## zero-bias junction of FE Hf₀.₅Zr₀.₅O₂(001) (Pca2_1) with Ti-terminated TiN(111) on both sides, 8 cation planes thick, ordered alloy, rock-salt TiN strained to fit the film, abrupt single-domain model, polarization counted from cubic fluorite, with 1 O removed for each outermost cation at its top interface, polarized toward the top interface
RPBE on r2SCAN+rVV10 geometries results
remark: the same calculation in HSE06 missed its lab check; a band edge is near the Fermi level in r2SCAN+rVV10, so carriers may spill into the film
Φn (P pointing away from the interface): 0.72 eV
electron Schottky barrier height with polarization pointing toward the interface: 0.14 eV
Φp (P pointing away from the interface): 3.40 eV
hole injection barrier at the electrode to which the polarization points: 3.99 eV